* reaction MnCl3(g) → MnCl2(g) + Cl(g): PBE0-D3(BJ)//ωB97X-D3(BJ) (remark: not checked against measurements) bond dissociation energy at 0 K 1.74 eV
* reaction SiOClBr(g) → SiClBr(g) + O(g): PBE0-D3(BJ)//ωB97X-D3(BJ) (remark: not checked against measurements) bond dissociation energy at 0 K 5.32 eV
* reaction GeOF2(g) → GeOF(g) + F(g): CCSD(T)//ωB97X-D3(BJ) (remark: not checked against measurements) bond dissociation energy at 0 K 4.66 eV
* reaction ZrO(OH)2(g) → ZrO(OH)(g) + OH(g): r2SCAN-D4//ωB97X-D3(BJ) (remark: not checked against measurements) bond dissociation energy at 0 K 5.09 eV